[PBEsol] Cs2PdI6 in #139, (001) in-plane biaxial strain of -0.5%: lowest zone-center optical phonon frequency (negative if imaginary) = 13.16 cm^-1
[PBEsol] CrNbC2 in #123: lowest zone-center optical phonon frequency (negative if imaginary) = 186.4 cm^-1
[PET-OMAD-S (machine-learned potential)] WTiO4 in #47: lowest zone-center optical phonon frequency (negative if imaginary) = -76.53 cm^-1
[r2SCAN] InScO3 in #167: lowest zone-center optical phonon frequency (negative if imaginary) = -159.0 cm^-1
[PET-OMat-S (machine-learned potential)] W2MoSi6 in #12: lowest zone-center optical phonon frequency (negative if imaginary) = 121.6 cm^-1
[PET-MAD-S 1.6 (machine-learned potential)] CdZn2Te3 in #119, under +3% shear between [001] and [110]: lowest zone-center optical phonon frequency (negative if imaginary) = 38.60 cm^-1
[PBEsol] SrPbPI, 2D slab: lowest zone-center optical phonon frequency (negative if imaginary) = 50.92 cm^-1
[PBEsol] γ-CuTi-type ZrAg, (100) in-plane biaxial strain of -0.5%: lowest zone-center optical phonon frequency (negative if imaginary) = 128.9 cm^-1
[r²SCAN+D3(BJ)] PbGeBr6 in #149: lowest zone-center optical phonon frequency (negative if imaginary) = -26.48 cm^-1
[SevenNet-0 (machine-learned potential)] CuAsC2O6 in R-3: lowest zone-center optical phonon frequency (negative if imaginary) = -135.8 cm^-1
[PBE] O3-NaRuO2, -3% uniaxial deformation along [0001]: lowest zone-center optical phonon frequency (negative if imaginary) = 182.3 cm^-1
[PET-MAD-S 1.6+D3(BJ) (machine-learned potential)] YGa2N3 in #164: lowest zone-center optical phonon frequency (negative if imaginary) = -86.26 cm^-1
[LDA] CuAu-I Ga0.5Al0.5As: lowest zone-center optical phonon frequency (negative if imaginary) = 82.29 cm^-1
[PET-OMAD-S (machine-learned potential)] SrAuSi3 in I4mm, +2.25% biaxial strain in the (001) plane: lowest zone-center optical phonon frequency (negative if imaginary) = 94.26 cm^-1
[SevenNet-0 (machine-learned potential)] BaPbZr2O6 in #25: lowest zone-center optical phonon frequency (negative if imaginary) = 47.20 cm^-1
[MACE-MPA-0 (machine-learned potential)] MgHfO3 in #62: lowest zone-center optical phonon frequency (negative if imaginary) = -112.4 cm^-1
[PET-OMat-S (machine-learned potential)] Co3PdSi4 in #146: lowest zone-center optical phonon frequency (negative if imaginary) = 129.0 cm^-1
[MACE-MPA-0 (machine-learned potential)] MnFeNi in #44: lowest zone-center optical phonon frequency (negative if imaginary) = 137.0 cm^-1
[PBEsol] Na3AgO in #221, -2.4% (001) biaxial strain, out-of-plane dimension fixed: lowest zone-center optical phonon frequency (negative if imaginary) = 91.81 cm^-1
[PBE] ordered Ti0.5Hf0.5O2 in #65: lowest zone-center optical phonon frequency (negative if imaginary) = -191.2 cm^-1, orientationally averaged electronic relative permittivity εr,∞ = 6.170, direction-averaged n(0) = 2.484; vs measured: Ti0.5Hf0.5O2 (orthorhombic, Pbcn): refractive index 2.2 (film, at 550 nm, annealed, XPS Hf:Ti 0.38:0.62)
[SevenNet-0+D3(BJ) (machine-learned potential)] BaSbCl in Cc, +1% uniaxial strain along [010] (remark: doubtful: it relaxed to a cell whose proportions differ from the given one's by over 8%): lowest zone-center optical phonon frequency (negative if imaginary) = 33.35 cm^-1
[EAM (force field)] B2 MgAg in Pm-3m, -0.75% biaxial strain in the (111) plane: lowest zone-center optical phonon frequency (negative if imaginary) = 232.8 cm^-1
[LDA] Mg2SbBr in #160: lowest zone-center optical phonon frequency (negative if imaginary) = 41.61 cm^-1
[PBE] Pb3SSe2 in #71, +2.4% (001) biaxial strain, out-of-plane dimension fixed: lowest zone-center optical phonon frequency (negative if imaginary) = -69.92 cm^-1
[SevenNet-0 (machine-learned potential)] SnWO5 in #38: lowest zone-center optical phonon frequency (negative if imaginary) = -59.58 cm^-1
[PET-MAD-S 1.6 (machine-learned potential)] GaVO4 in Cmmm: lowest zone-center optical phonon frequency (negative if imaginary) = -380.3 cm^-1
[PET-OMat-S (machine-learned potential)] SrAl4 in I4/mmm: lowest zone-center optical phonon frequency (negative if imaginary) = 79.49 cm^-1
[PET-OMAD-S (machine-learned potential)] InAlSb2 in P3m1, -1% uniaxial strain along [11-20]: lowest zone-center optical phonon frequency (negative if imaginary) = 37.40 cm^-1
[MACE-MPA-0 (machine-learned potential)] Hf2Zr4C3N3 in #8: lowest zone-center optical phonon frequency (negative if imaginary) = 105.1 cm^-1
[PET-OMat-S (machine-learned potential)] Pd4SiGe3 in Pm: lowest zone-center optical phonon frequency (negative if imaginary) = 83.72 cm^-1
[PET-MAD-S 1.6 (machine-learned potential)] WC-type NbN in #187, +2% (0001) biaxial strain, out-of-plane dimension fixed: lowest zone-center optical phonon frequency (negative if imaginary) = 482.1 cm^-1
[LDA] tetragonal BaTiO3 in P4mm (remark: doubtful): lowest zone-center optical phonon frequency (negative if imaginary) = -73.68 cm^-1, signed birefringence (nε − nω) = -0.084; vs measured: size of the birefringence 0.07 (single crystal)